First-principles data

Formula & Space group & Method & Result \\
\hline
Rb3Nd2BiSe6 & C2/m, No. 12 & r2SCAN+rVV10 & volume 32.0 Å³ per atom \\
Hf2TiAl & Pmma, No. 51 & DFT (r2SCAN) & electrons per atom (filled shells, Hf 5d) 3.1; band centre from the Fermi level (filled shells, Hf 5d) -1.71 eV; electrons per atom (filled shells, Ti 3d) 2.9; band centre from the Fermi level (filled shells, Ti 3d) -1.28 eV; electrons per atom (filled shells, Al 3p) 2.3; band centre from the Fermi level (filled shells, Al 3p) -3.06 eV \\
LaNiGa2 & R-3m & DFT (r2SCAN) & volume 20.0 Å³ per atom \\
CaW2O6 & C2/m, No. 12 & r2SCAN+U & electrons per atom (filled shells, W 5d) 3.2; band centre from the valence band top (filled shells, W 5d) -4.88 eV; electrons per atom (filled shells, O 2p) 5.0; band centre from the valence band top (filled shells, O 2p) -4.19 eV \\
ScCoC & C2/m, No. 12 & DFT (r2SCAN) & mean Bader basin volume (Sc) 10.5 Å³; mean Bader basin volume (Co) 13.5 Å³; mean Bader basin volume (C) 12.2 Å³ \\
Rb2Sc2PaS6 & C2/m, No. 12 & r2SCAN+rVV10 shifted to the HSE06 gap & theoretical onset above band gap 0.02 eV; onset of direct absorption at 10 per μm 1.84 eV; direct absorption at 589 nm 2.6 per μm; efficiency of an ideal solar cell 0.5 μm thick by direct absorption 25.5 % \\
CuInGa2 & Cmcm & DFT (r2SCAN) & colour CIELAB (L*) 93; colour CIELAB (a*) 0.00; colour CIELAB (b*) 1; colour CIELAB (C*) 1 \\
PaS2I & Pmmn & r2SCAN+rVV10 & electron effective mass 3.90 electron masses \\
Rb2CrI2Cl2 & Cmce & r2SCAN+U+rVV10 & sizes of spin moments (with spin-orbit coupling, Cr) 3.50 μB; net spin moment (with spin-orbit coupling) 4.00 μB per formula unit \\
FrOCN & Ima2, No. 46 & DFT (r2SCAN) & mean Bader basin volume (Fr) 41.3 Å³; mean Bader basin volume (C) 7.7 Å³; mean Bader basin volume (O) 19.4 Å³; mean Bader basin volume (N) 22.5 Å³ \\
Ag6Zn5Sn & P2/m, No. 10 & DFT (r2SCAN) & electrons per atom (filled shells, Sn 5p) 3.6; band centre from the Fermi level (filled shells, Sn 5p) -3.67 eV \\
C9H17CoN6 & P-1, No. 2 & r2SCAN+rVV10 & mean Bader charge (Co) 1.14 e; mean Bader charge (C) 0.45 e; mean Bader charge (N) -1.27 e; mean Bader charge (H) 0.14 e \\
CaMg9Ga3 & C2/m, No. 12 & DFT (r2SCAN) & electrons outside the atoms per formula unit 0.66 \\
HfSi2O6 & C2/c, No. 15 & DFT (r2SCAN) & mean Bader charge (Hf) 2.77 e; mean Bader charge (Si) 3.35 e; mean Bader charge (O) -1.58 e \\
HfPt9Zn2 & P4/mmm & DFT (r2SCAN) & plasma frequency 4.47 eV; rms Fermi velocity 4.10 ×10⁵ m/s; resistivity times mean free path 11.0 ×10⁻¹⁶ Ω m²; lowest plasma frequency 3.34 eV; highest plasma frequency 4.94 eV; resistivity times mean free path along best axis 9.00 ×10⁻¹⁶ Ω m² \\
RuAsTe & P2_1, No. 4 & DFT (r2SCAN) & volume 19.9 Å³ per atom \\
orthorhombic Sr2VO4 & - & r2SCAN+U & elastic constant (C11) 135 GPa; elastic constant (C12) 28.3 GPa; elastic constant (C13) 51.6 GPa; elastic constant (C22) 121 GPa; elastic constant (C23) 64.4 GPa; elastic constant (C33) 168 GPa \\
NH4B6PO10(OH)4·H2O & P-1, No. 2 & r2SCAN+rVV10 shifted to the HSE06 gap & onset of direct absorption at 1 per μm 8.65 eV; theoretical onset above band gap 0.74 eV; onset of direct absorption at 10 per μm 9.75 eV; direct absorption at 589 nm 0.00 per μm; efficiency of an ideal solar cell 0.5 μm thick by direct absorption 0.0 % \\
VPt5Ge & P4/mmm, No. 123 & DFT (r2SCAN) & states at the Fermi level 0.28 per eV per atom \\
Y4ScTe5 & I4/m & r2SCAN+rVV10 & mean Bader charge (Y) 1.62 e; mean Bader charge (Sc) 1.50 e; mean Bader charge (Te) -1.60 e \\
Mg6Rh2Ag & P-3m1, No. 164 & DFT (r2SCAN) & mean Bader basin volume (Mg) 6.6 Å³; mean Bader basin volume (Rh) 43.6 Å³; mean Bader basin volume (Ag) 27.6 Å³ \\
Ta4W3Fe & Pmmm & DFT (r2SCAN) & elastic constant (C11) 391 GPa; elastic constant (C12) 162 GPa; elastic constant (C13) 166 GPa; elastic constant (C22) 378 GPa; elastic constant (C23) 187 GPa; elastic constant (C33) 374 GPa \\
Y2Ir4CuP3 & P-4m2, No. 115 & DFT (r2SCAN) & electrons per atom (filled shells, P 3p) 3.5; band centre from the Fermi level (filled shells, P 3p) -5.76 eV \\
Cs3BaCa2Cl9 & P-3m1, No. 164 & hybrid DFT (HSE06) & theoretical least direct gap 6.55 eV; theoretical band gap with spin-orbit coupling 6.44 eV \\